Calculations on a free-standing (010) film of 6 cation layers cut from polar orthorhombic (Pca21) HfO2 (polar axis c, with 2 × (O replaced by NH) on each face per 26 Å² cell) with r²SCAN+rVV10 (remark: not checked against measurements; the bare film is only metastable; sensitive to the arrangement of H) yield an IE shift vs. bare film (from bulk E_v, avg. of both faces) of -1.62 eV.